r2SCAN+U, with HSE06's ε∞ run on spinel Ni2GeO4 finished: maximum phonon frequency ω_max at Γ (with NAC) = 768 cm⁻¹